Task: estimate the r²SCAN ΔSCF on r²SCAN+rVV10 geometries result for a surface Ti atom (bonded to 8 Si, and to O and C of the adsorbate; level with the adsorbate-free surface's top heavy atom) beside intact adsorbed Mo(CO)6 on bare C54-TiSi2(001) (coverage 0.64 per nm²) (remark: its lab check passed, but had no case like this; the thin slab distorts; the surface is metastable, as it has a lower form; its calibration, in a metal, may not carry over; at best metastable, as a reacted form is lower).
Answer: binding energy of the Ti 2p3/2 photoemission line (zero at the Fermi level, calibrated using one measured line) 453.92 eV

Q: What does r²SCAN ΔSCF on r²SCAN+rVV10 geometries give for a surface Ti atom (bonded to 9 Ti, and to Cl of the adsorbate; level with the adsorbate-free surface's top heavy atom; one of 5 alike) beside the adsorbed product of the step MoCl5 → MoCl4* + Cl* on clean Ti(0001) surface (adsorption density 0.84 nm⁻²) (remark: its lab check passed, but had no case like this; the product may have lower forms)?
A: The binding energy of the Ti 2p3/2 photoemission line (zero at the Fermi level, calibrated using one measured line) is 453.67 eV, the Ti 2p3/2 core-level shift with respect to the substrate line is -0.05 eV, the Ti 2p3/2 core-level shift excluding final-state screening, relative to the same line of the substrate is 0.10 eV and the Ti 2p3/2 core-level shift from the substrate line (final-state part only) is -0.15 eV.

Q: What does r²SCAN ΔSCF give for a Ti atom (bonded to 2 C at 2.19 to 2.21 Å, 3 Al at 2.64 to 2.93 Å and 1 Hf at 3.23 Å; bonded to the added C; in the electrode's outer plane) at C on O's site (1.5 Å outside the electrode's outer plane) in a stack of monoclinic HfO₂(001) slab confined between the (001) faces of two Ti₃AlC electrodes (remark: atoms' shifts narrowly missed their lab check; one small model of the interface; atoms move off their sites; the stack's own moments are left out)?
A: The Ti 2p3/2 CEBE (zero at E_F, scale calibrated to one measured line) is 454.40 eV and the Ti 2p binding energy shift with respect to the average peak position within the electrode without the defect is 0.23 eV.

Q: What does r²SCAN ΔSCF give for a Ti atom (bonded to 3 O at 2.04 to 2.20 Å and 3 N at 2.07 to 2.14 Å; bonded to the added O; in the electrode's outer plane that the polarization points away from) at interstitial O (1.5 Å into the orthorhombic Hf0.5Zr0.5O2 from the electrode's outer plane that the polarization points away from) in a stack of orthorhombic Hf₀.₅Zr₀.₅O₂ thin film between (111)-oriented TiN electrodes, with 5.6 additional oxygen atoms per square nanometer (remark: atoms' shifts narrowly missed their lab check; one small model of the interface; the oxide has a head-to-head domain wall; includes a wider rearrangement of the stack; atoms move off their sites)?
A: The Ti 2p3/2 CEBE (zero at E_F, scale calibrated to one measured line) is 455.22 eV and the Ti 2p binding energy shift with respect to the average peak position within the electrode without the defect is 0.07 eV.

Task: estimate the r²SCAN ΔSCF on r²SCAN+rVV10 geometries result for a surface Ti atom (bonded to 5 N, and to I of the adsorbate; 0.1 Å below the adsorbate-free surface's top heavy atom) beside intact adsorbed HI on clean TiN(100) surface (adsorption density 0.86 nm⁻²) (remark: its lab check passed, but had no case like this; its calibration, in a metal, may not carry over; at best metastable, as a reacted form is lower).
Answer: binding energy of the Ti 2p3/2 photoemission line (zero at the Fermi level, calibrated using one measured line) 454.79 eV

Q: What does RPBE ΔSCF on r²SCAN+rVV10 geometries give for a Ti atom (bonded to 4 I, and to 4 Mo of the surface) of intact adsorbed TiI4 on clean Mo(110) surface (adsorption density 0.89 nm⁻²) (remark: its lab check passed, but had no case like this; partly dissociated, with a bond stretched by over 18%; its calibration, in a metal, may not carry over; at best metastable, as a reacted form is lower; less sure for a transition metal in a compound)?
A: The binding energy of the Ti 2p3/2 photoemission line (zero at the Fermi level, calibrated using one measured line) is 453.88 eV.

Task: estimate the PBEsol ΔSCF on r²SCAN geometries result for a Ti atom (bonded to 1 O at 1.92 Å and 4 N at 1.99 to 2.33 Å; 2.3 Å from the defect's centre; 0.3 Å outside the electrode's outer plane) at an N vacancy (in the electrode's outer plane) in a stack of amorphous SiO₂ layer between (001)-oriented TiN electrodes with an additional 1.7 oxygen atoms per square nanometre (remark: atoms' shifts narrowly missed their lab check; one small model of the interface).
Answer: Ti 2p3/2 CEBE (zero at E_F, scale calibrated to one measured line) 456.03 eV, Ti 2p binding energy shift with respect to the average peak position within the electrode without the defect 0.48 eV, initial-state component of the Ti 2p binding-energy shift, referenced to the average peak position inside the electrode in the defect-free structure 0.52 eV and final-state contribution to the Ti 2p core-level shift relative to the mean line inside the electrode without the defect -0.04 eV

Q: What does HSE06 ΔSCF on r²SCAN+rVV10 geometries give for a surface Ti atom (bonded to 5 O, and to N of the adsorbate; 1.6 Å below the adsorbate-free surface's top heavy atom) beside intact adsorbed HNMe2 on hydroxylated (001) face of anatase-phase TiO₂ bearing 4.7 terminal OH groups per square nanometer (adsorption density 0.78 nm⁻²) (remark: the real surface's full reconstruction is left out; its calibration, in a metal, may not carry over; at best metastable, as a reacted form is lower; less sure for a transition metal in a compound)?
A: The binding energy E_b of the titanium 2p3/2 level with respect to the vacuum level of the surface without adsorbates (calibrated to one measured line) is 463.61 eV.

Task: estimate the r²SCAN ΔSCF on r²SCAN+rVV10 geometries result for a Ti atom (in Cl3Ti; bonded to 3 Cl, and to 2 N of the surface) of the adsorbed product of the step TiCl4 → TiCl3* + Cl* on clean AlN(10-10) surface (adsorption density 1.08 nm⁻²) (remark: its lab check passed, but had no case like this; its calibration, in a metal, may not carry over; the product may have lower forms; less sure, as electrons probably drifted into a level that the hole pulls down; less sure for a transition metal in a compound).
Answer: binding energy E_b of the titanium 2p3/2 level with respect to the vacuum level of the surface without adsorbates (calibrated to one measured line) 461.69 eV